Simulation summary

When subsurface N_i beneath Ni/Si-terminated NiSi(010) (axes b < a < c, N adlayer of 5.2 atoms/nm² (3 per cell), minimum-energy site at depth 2.15–4.3 Å for the most weakly bound atom, with the rest left on the surface) is calculated with rev-vdW-DF2, the height of N relative to the top atomic plane of the clean surface is -3.13 Å, the nearest-neighbor N–Si distance is 1.73 Å, the nearest-neighbor N–Ni distance is 1.94 Å, the nearest-neighbor N–N distance between this atom and the rest of the layer is 4.69 Å and the atoms-in-molecules (AIM) charge of nitrogen is -1.84 e.
When subsurface interstitial N under the Si-terminated MnP-type RhSi(011) surface (axes b < a < c, the most weakly bound atom of an adsorbed layer of 5.1 N atoms/nm² (4 per cell), with the others left on the surface, most stable site 2.15 to 4.3 Å deep) is calculated with rev-vdW-DF2, the height of N relative to the top atomic plane of the clean surface is -2.54 Å, the nearest-neighbor N–Si distance is 1.77 Å, the nearest-neighbor N–Rh distance is 2.20 Å, the nearest-neighbor N–N distance between this atom and the rest of the layer is 3.60 Å and the atoms-in-molecules (AIM) charge of nitrogen is -1.88 e.